Computed values

With r2SCAN+rVV10, we obtain for the etch step (*O)2SiF2 + HBr(g) → (*O)SiBrF2 + *OH (HBr breaking the Si-O back bond) on α-quartz SiO2(0001) with 9.7 geminal silanols per nm² (1.44 nm² cell) (remark: charges from the smooth valence density) a Bader charge of the reacting O atom at the transition state of -1.52 e, a Bader charge of the reacting Si atom at the transition state of 3.16 e, a Bader charge of the reacting Br atom at the transition state of -0.65 e and a Bader charge of the reacting H atom at the transition state of 0.67 e.